DFT results

At the LDA level, Ti substituting for V in VW2B2 in P4/mbm (1 in 6) shows a density of states within about 0.4 eV of the Fermi level of 0.456 states/eV per atom.